With HSE06, we obtain for a N_{O}-La_{Zr} pair in HfZrO4 (Pc) (polar orthorhombic phase, Hf and Zr in alternate (001) planes, charge +1, spin 1/2, on the O site with 2 Hf and 2 Zr at a mean 2.19 Å, about C1 symmetry, nucleus: Zr with 6 O at 1.97 to 2.25 Å and 1 N at 2.17 Å, 2.17 Å from the atom with the most spin) an integrated spin magnetization in the atom's Voronoi volume of -0.007 electrons, a s-orbital spin population in the atom's PAW sphere of -0.002 electrons, a l = 1 component of the spin population in the atom's PAW sphere of -0.001 electrons and a d contribution to the site's PAW-sphere spin magnetisation of -0.006 electrons. With r2SCAN+rVV10, we obtain for a Si dangling bond (backed by two Si and one O) near the interface of SiO2 on Si(001) (model 3) (0.7 Å into the Si from interface 2, total charge 0, reaction: Si-H + H′2 → Si-H′ + HH′) (remark: one path at one site in one model; the same calculation in HSE06 missed its lab check) an energy of the initial state with respect to a lone neutral passivated site and a free H2 molecule of 0.64 eV and a transition state (TS) energy with the non-interacting neutral passivated defect and H2 gas molecule as the reference of 2.10 eV. Calculations on Ga on Si's site next to Ge on Si's site in α-quartz SiO2 (P3221) (charge 0, spin 1/2, about C1 symmetry, nucleus: Si with 4 O at 1.60 to 1.62 Å, 3.97 Å from the atom with the most spin) with PBEsol on HSE06 geometries (remark: HSE06, which gave the structure, may spread the hole too far; the isotropic part lacks core polarization) yield an isotropic part of the ²⁹Si hyperfine tensor of 7.54 MHz and a silicon-29 dipolar hyperfine coupling constant (A∥ − A_iso)/2 of -0.47 MHz. With DD-PBE0 on HSE06 geometries, we obtain for a Cd_{Si} center in zincblende SiGe (F-43m) (an ordered alloy, charge -1, spin 1/2, about Cs symmetry, nucleus: Cd with 4 Ge at 2.51 to 2.63 Å, part of the defect, 2.63 Å from the atom with the most spin) (remark: sensitive to the k-mesh) an integrated spin magnetization in the atom's Voronoi volume of 0.091 electrons. With HSE06, we obtain for a Si_{Al}-Li_{Al} pair in AlN (charge 0, spin 1/2, about C1 symmetry, nucleus: N with 4 Al at 1.89 to 1.91 Å, 2.89 Å from the atom with the most spin) a principal component of A(¹⁴N) with the smallest absolute value of 0.98 MHz, a principal component of A(¹⁴N) with the second-largest magnitude of 1.02 MHz, an A(¹⁴N) principal value (largest in magnitude) of 8.31 MHz and a core spin-polarisation contribution to the ¹⁴N Fermi contact term of -2.26 MHz. Calculations on a V_{In}-Zr_{In} pair in bixbyite In2O3 (charge -1, spin 1/2, on the In site with 6 O at a mean 2.18 Å and the In site with 6 O at a mean 2.19 Å, about C1 symmetry, nucleus: Zr with 6 O at 1.97 to 2.26 Å, part of the defect, 5.37 Å from the atom with the most spin) with DD-PBE0 on HSE06 geometries (remark: this charge is never the stable one; the sign means little, as η is near 1) yield a quadrupolar coupling constant of ⁹¹Zr of 37.5 MHz. With rev-vdW-DF2, we obtain for subsurface interstitial C under the Si-terminated MnP-type RhSi(011) surface (axes b < a < c, 1.3 C atoms/nm², most stable site up to 2.15 Å deep) a C height above the topmost atoms of the clean surface of -0.97 Å, a r(C–nearest Si) of 1.85 Å, a r(C–nearest Rh) of 1.93 Å and a Bader charge of the carbon atom of -1.89 e. Calculations on surface decomposition of AlHI* to AlI* + H* on the Al termination of Ni2Al3(10-11) with r2SCAN+rVV10//rev-vdW-DF2 (remark: this method puts whole depositions too far uphill) yield a ΔrE for separately adsorbed species of -0.21 eV. With RPBE on rescaled rev-vdW-DF2 geometries, we obtain for outward N diffusion at Ru(10-10) (adsorbed nitrogen at 4.3 atoms per nm² (3 per cell), only the most loosely bound atom below the surface, moving from its most favorable site between 2.15 and 4.3 Å deep to the most favorable one at most 2.15 Å deep) (remark: not checked against measurements) an overall activation barrier Ea (not ZPE-corrected) of 1.21 eV. Calculations on the reaction Si-H* + P(NMe2)3 → Si-P(NMe2)2* + HNMe2 (ligand exchange on a hydrogen-ended surface) on H-saturated Si(100)-2×1 (two H per dimer, one on each Si) (simulation cell of area 1.18 nm²) with transition-state theory on HSE06-D3(BJ)//r2SCAN+rVV10 (remark: not checked against measurements) yield a base-10 logarithm of the forward reaction rate constant (s⁻¹) from the adsorbed complex at 100 °C of -4.3, a base-10 logarithm of the forward reaction rate constant (s⁻¹) from the adsorbed complex at 200 °C of -0.6, a base-10 logarithm of the forward reaction rate constant (s⁻¹) from the adsorbed complex at 300 °C of 1.8 and a base-10 logarithm of the forward reaction rate constant (s⁻¹) from the adsorbed complex at 400 °C of 3.4. With RPBE//r2SCAN+rVV10, we obtain for the reaction HBr(g) → Br(surface) + 1/2 H2(g) on ZrN(100) + 1.2 Br/nm² (adsorbed on the bare surface) (cell area 0.84 nm²) (remark: not checked against measurements) an average ΔE of reaction over the coverage range from zero to the present coverage of -2.12 eV. With DD-r2SCAN, we obtain for a Sc_{Si} center in 3C-SiC (total spin moment of 0 μB in the +1 charge state and 1 μB in the 0 charge state) (remark: the spin is unsure; may be a broken-symmetry spin state; such values missed their lab check) an effective vibrational energy ħΩ of the charge +1 state along the +1/0 configuration coordinate of 46 meV, a Franck–Condon relaxation energy in charge state 0 after a vertical transition from charge state +1 of 0.46 eV, an electron–phonon coupling strength (Huang–Rhys factor) in charge state 0, from the geometry of charge state +1 of 8.5, an effective vibrational energy ħΩ of the charge 0 state along the +1/0 configuration coordinate of 49 meV and a full width at half maximum of the emission band at 0 K for electron capture at charge +1 of 0.35 eV. With rev-vdW-DF2, we obtain for the reaction HCOOH* → HCOO* + H* on Rh(111) precovered with 1.3 (Cp) per nm² (1.57 nm² cell) (remark: not checked against measurements) a ΔrE for separately adsorbed species of -0.80 eV. Calculations on the reaction Ti(CH3CH(CH3)O)4(g) + 2 Al(CH3)3(g) → TiAl(s) + Al(CH3CH(CH3)O)(CH3)2(g) + 5/6 CH3CH2CH3(g) + 13/6 CH3CHCH2(g) + 1/3 CH3CCH(g) + 3 CO(g) + 6 H2(g) with r2SCAN+rVV10//rev-vdW-DF2 (remark: this method missed its lab check, putting depositions too far uphill) yield a ΔE_rxn (electronic) of 11.73 eV, a thermodynamic driving force as ΔG of reaction at 200 °C, each gas at 1 bar of 3.76 eV, a thermodynamic driving force as ΔG of reaction at 300 °C, each gas at 1 bar of 2.40 eV and a thermodynamic driving force as ΔG of reaction at 400 °C, each gas at 1 bar of 1.03 eV. With HSE06 on r2SCAN geometries, we obtain for an O atom (bonded to 2 Ga and 1 Zn; 3.22 Å from the defect) at an O vacancy (charge 0; the missing O was bonded to 3 Ga; nearest metals Ga at 1.4 Å, Ga at 1.6 Å, Ga at 2.0 Å, Zn at 3.4 Å and Ga at 3.5 Å) in amorphous Ga-Zn oxide (Ga:Zn = 2:1) (remark: such values missed their lab check; a learned potential made the glass) a C_Q(¹⁷O) of -4.97 MHz. Calculations on an O atom (bonded to 2 Ga and 1 Zn; 3.25 Å from the defect) at interstitial H (charge -1; as a hydroxyl; nearest metals Zn at 2.4 Å, Zn at 2.5 Å, Ga at 2.6 Å, Zn at 2.7 Å and Ga at 2.9 Å) in a-Ga-Zn-O (cation ratio Ga:Zn = 1:1) with LAK on r2SCAN geometries (remark: such values missed their lab check; a learned potential made the glass; metals trap two of the electrons) yield a C_Q(¹⁷O) of 5.23 MHz.